Simulation summary

Crystal & Space group & System & Functional & Remark & Surface energy [J/m²] & experiment \\
\hline
Hf3TiCN3(110) surface & P4mm & slab thickness = 6.8 Å & DFT-PBE & - & 1.42 & - \\
wolframite-type ScTaO4 & P2/c & (010) surface, 17.0 Å film & WC & doubtful: it includes the strain energy of another functional's geometry & 1.01 & - \\
α-quartz SiO2 & P3121 & (0001) surface, 7.3 Å film & DFT-PBEsol & - & 2.39 & SiO2 (quartz, P3121): mean surface energy = 0.78 J/m² (powder) \\
CuZnS2(11-20) surface & P3m1 & slab thickness = 3.8 Å & DFT-r2SCAN & doubtful: it includes the strain energy of another functional's geometry & 0.43 & - \\
In5GaN6(10-10) surface & P31m & slab thickness = 15.6 Å & PET-OMAD-S (machine-learned potential) & - & 1.45 & - \\
Li2AgBr3(010) surface & C2/m & slab thickness = 12.0 Å & DFT-PBE & - & 0.20 & - \\
CaMoS2Cl(100) surface & I-4m2 & slab thickness = 7.6 Å & DFT-PBE & doubtful: it includes the strain energy of another functional's geometry & 0.24 & - \\
AlNbO4(010) surface & Cmmm & slab thickness = 13.2 Å & MACE-MPA-0 (machine-learned potential) & - & 0.36 & - \\
Si2CGe(100) surface & Pmn21 & slab thickness = 6.7 Å & DFT-PBE & - & 0.64 & - \\
CoGe(110) surface & Pm-3m & slab thickness = 12.2 Å & DFT-PBEsol & - & 0.80 & - \\
AgCrS2(11-20) surface & R3m & slab thickness = 5.2 Å & PET-OMat-S (machine-learned potential) & - & 0.57 & - \\
cubic Ag2O(111) surface & - & slab thickness = 8.3 Å & DFT-PBE & - & 0.48 & - \\
TaNbC2 & P-6m2 & (11-20) surface, 5.5 Å film & BLYP & doubtful: it includes the strain energy of another functional's geometry & 1.79 & - \\
PtNiSi(110) surface & F-43m & slab thickness = 3.9 Å & DFT (LDA) & doubtful: it includes the strain energy of another functional's geometry & 2.12 & - \\
GdYGe2(010) surface & Amm2 & slab thickness = 4.3 Å & DFT (LDA) & doubtful: it includes the strain energy of another functional's geometry & 1.95 & - \\
FeAsS(010) surface & P21/c & slab thickness = 11.2 Å & DFT-PBEsol & doubtful & 1.49 & - \\
body-centered cubic V(110) surface & - & slab thickness = 10.5 Å & PET-OMAD-S (machine-learned potential) & - & 2.44 & V (bcc, Im-3m): mean surface energy = 2.5 J/m² \\
HfVNiSi2 & I-4m2 & (100) surface, 7.5 Å film & DFT-PBEsol & - & 2.19 & - \\
Fe2Co2Ni(001) surface & C2/m & slab thickness = 10.9 Å & PET-OMat-S (machine-learned potential) & - & 2.63 & - \\
ordered Cd0.5Zn0.5Te(11-20) surface & R3m & slab thickness = 6.8 Å & DFT-PBEsol & doubtful: it includes the strain energy of another functional's geometry & 0.37 & - \\
ordered Al0.5In0.5CuO2(11-20) surface & P-3m1 & slab thickness = 7.8 Å & DFT-r2SCAN & - & 0.91 & - \\
CaCo2Ge2 & I4/mmm & (101) surface, 11.1 Å film & PET-OMat-S (machine-learned potential) & - & 1.35 & - \\
ilmenite-type ZnSnO3 & R-3 & (0001) surface, 9.5 Å film & PBE+D3(BJ) & doubtful: it includes the strain energy of another functional's geometry & 0.70 & - \\
RbNiFeAs2(100) surface & I-4m2 & slab thickness = 3.8 Å & DFT (LDA) & doubtful: it includes the strain energy of another functional's geometry & 1.11 & - \\